Calculated properties

| Crystal | Symmetry | System | Method | Result |
|---|---|---|---|---|
| rhombohedral Ni3IrY2 | R-3m, #166 | cobalt-for-iridium substitution, 1 in 4 | DFT (r2SCAN) | density of states within about 0.4 eV of the Fermi level 0.788 states/eV per atom; spin polarisation near the Fermi level -16.89 %; net spin moment of the cell 2.465 μB; largest spin moment on one atom 1.413 μB |
| rhombohedral AlSc6N7 | R-3, #148 | neutral nitrogen monovacancy (next to 1 Al and 5 Sc), 28-atom cell, from the pure elements | DFT-PBEsol | formation energy 3.3 eV |